DFT results

compound	functional	interface energy per unit area [J m⁻²]
VPd3/zinc sulfide (001) Schottky junction	r2SCAN meta-GGA	1.05